DFT results

Within LDA, a 2D sheet of ordered W0.5Mo0.5Te2 is found to have an electron affinity of 3.9 eV.

Within PBE, a 2D sheet of SnZrF6 (tin zirconium fluoride) (+1% in-plane biaxial strain) is found to have an electron affinity of 2.1 eV.

A 2D sheet of InSe (indium selenide) (+2% in-plane biaxial strain) was studied in PBE, where its electron affinity equals 4.8 eV.

Within HSE06, a sheet of GaSbSe2Te (remark: doubtful) is found to have an electron affinity of 4.6 eV.

Within SCAN, a 2D sheet of MoSSe is found to have an electron affinity of 4.2 eV.

Within WC, a 2D sheet of BiSb5Se9 is found to have an electron affinity of 5.0 eV.

A 2D sheet of SnHfS4 (tin hafnium sulfide) (in the SnPtS4 lattice) was studied in PBE, where its electron affinity equals 6.1 eV.

A 2D sheet of GaS (gallium sulfide) was studied in PBEsol, where its electron affinity equals 3.9 eV.